Computed values

Q: What does r2SCAN on r2SCAN+rVV10 geometries give for a surface Zn atom (bonded to 3 O, and to N of the adsorbate; 1.5 Å below the adsorbate-free surface's top heavy atom) beside intact adsorbed HfCp(NMe2)3 on bare amorphous InGaZnO4 (coverage 0.86 per nm²) (remark: one small patch, and a learned potential made the glass)?
A: The Bader charge of Zn (ground state) is 1.26 e and the Bader charge of Zn (with the core hole, counting its charge) is 1.83 e.

Q: What does r2SCAN meta-GGA give for the (S_O–Hᵢ) defect complex in ZnO (charge +1, atom: Zn with 3 O at 1.88 to 2.39 Å, 1 S at 2.22 Å and 2 Zn at 2.71 to 2.72 Å, 2.2 Å from the defect)?
A: The Bader charge of Zn (ground state) is 1.13 e and the change in the Bader charge of Zn (from the perfect crystal) is -0.14 e.